Within evGW0@r²SCAN, tin silicide (SnSi3) in Pmmn (-1.5% biaxial strain in the (010) plane) is found to have a theoretical E_g of 0.75 eV.

Within PET-OMat-S (machine-learned potential), Ca2Fe3CoSi4 in C222 is found to have a G_VRH of 66.67 GPa, an aggregate Young's modulus Y (VRH) of 163.8 GPa, a highest Γ-point phonon frequency of the simulation cell of 402.0 cm⁻¹, an enthalpy of mixing ΔH_mix from the I4/mmm end members CaFe2Si2 and CaCo2Si2 of -5.092 meV per atom, a Poisson's ratio (Voigt–Reuss–Hill average) of 0.228 and a polycrystalline longitudinal sound velocity of 6.458 km s⁻¹.